compound  symmetry  case  theory  remark  result
Cd2Zn5S6Te  R3m  neutral H interstitial, cell size N_atoms = 42  hybrid DFT (HSE06)  -  calculated occupied-unoccupied gap 0.000 eV
Ni6In2SnSb  P-6m2  -  hybrid DFT (HSE06)  -  density of states within about 0.4 eV of the Fermi energy 0.398 states/eV per atom
VWTaC3(11-20) surface  P3m1  4.6 Å thick film  HISS+SOC  doubtful: it includes the strain energy of another functional's geometry  surface formation energy 3.25 J/m^2
NbW4Mo  P3m1  -  DFT-PBEsol  -  density of states within about 0.4 eV of the Fermi energy 0.462 states/eV per atom
K5RbBr6  Cm  -  hybrid DFT (HSE06)  -  isotropic shear modulus μ (Hill approximation) 7.00 GPa; isotropic Young's modulus in the Voigt–Reuss–Hill (VRH) scheme 17.94 GPa; RbBr–KBr mixing energy (R3m endmembers as reference) 0.694 meV per atom; isotropic Poisson ratio (VRH) 0.281; longitudinal sound speed in the polycrystalline material 2.884 km/s; speed of sound (shear waves, polycrystal) 1.591 km/s
Bi3SbS6  -  thin film exposing the (110) face, around 8 Å in thickness, indices relative to the ordered structure's axes, outermost S exchanged for O  HSEsol  -  E_vac − E_CBM 3.68 eV
ThSi2-type YSi2  -  Ce substitutional on Y, 1 out of 10  hybrid DFT (HSE06)  -  density of states within about 0.4 eV of the Fermi energy 0.389 states/eV per atom
AgHg2AlSe4  I-42m  (100) surface, 12.0 Å film  PBEsol+D3  -  E_vac − E_CBM 4.93 eV
Mg5Zn4Al4(101) surface  I4/m  3.8 Å thick film  hybrid DFT (HSE06)  -  calculated band-gap energy 0.00 eV
In2Al3As5  Cm  neutral In on the Al site (site 3 of 3), cell size N_atoms = 30  DFT (r2SCAN)  -  avg. 1NN radial relaxation around the defect (+ outward, − inward) 0.143 angstrom; max. displacement of host atoms 0.145 angstrom
Zr4NbAu3  P4/mmm  Pd substitutional on Au (8-fold site), 1 out of 12  PET-MAD-S 1.6 (machine-learned potential)  -  substitutional energy -0.16 eV
Rb2HfF6  P-3m1  Ca substitutional on Rb, 1 out of 6  DFT (LDA)  doubtful  net magnetic moment of the simulation cell (spin only) 0.001 Bohr magnetons; largest atomic spin magnetic moment 0.000 Bohr magnetons
pyroxene-type BiGaO3(001) surface  -  5.0 Å thick film  hybrid DFT (HSE06)  -  calculated minimum vertical band gap 3.625 eV
Cs2PtF4Cl2  I4/mmm  (100) surface, 10.4 Å film  hybrid DFT (HSE06)  -  calculated minimum vertical band gap 3.696 eV
TlCu2InCl6  R-3  Cd substitutional on In, 1 out of 4  hybrid DFT (HSE06)  doubtful: the run may have ended in a false, metastable or unconverged electronic or spin state  calculated max. energy gap near EF 2.599 eV; calculated occupied-unoccupied gap 0.000 eV; largest atomic spin magnetic moment 0.123 Bohr magnetons
Y5Cu4Ga  P4/mmm  -  PET-MAD-S 1.6 (machine-learned potential)  -  bulk modulus B 68 GPa
Li2UN2  P-3m1  (10-11) surface, 10.5 Å film  SCAN+rVV10  -  vacuum work function 2.81 eV
Ca2Pd6Ga  C2/m  -  DFT (r2SCAN)  -  density of states within about 0.4 eV of the Fermi energy 0.364 states/eV per atom
NiPS  P2_1/c  -  DFT-PBEsol  -  density of states within about 0.4 eV of the Fermi energy 0.553 states/eV per atom
Ta2CN(110) surface  Cmc2_1  8.2 Å thick film  DFT (r2SCAN)  -  average distance from each atom to its closest neighbor 2.140 angstrom; extent of the slab's atomic coordinates along the surface normal 7.159 angstrom; separation of the closest pair of atoms 2.048 angstrom
Rh2CuAl8(010) surface  C2/m  20.4 Å thick film  DFT (r2SCAN)  -  average distance from each atom to its closest neighbor 2.533 angstrom; extent of the slab's atomic coordinates along the surface normal 18.06 angstrom; separation of the closest pair of atoms 2.461 angstrom
BSe  R-3m  two-dimensional crystal, 1L nanosheet  HSE06+D3(BJ)  -  calculated band-gap energy 3.89 eV
ZrTiNbSb  I4/mmm  -  N12  -  mean atomic volume 18.9 Å3/atom
LaRhNiSnSb(100) surface  P4/nmm  6.6 Å thick film  PBEsol+DMFT  -  largest long-lived d-shell local moment in the paramagnetic state 0.127 Bohr magnetons; largest equal-time local magnetic moment of any d shell 1.183 Bohr magnetons; quasiparticle mass renormalization 1.187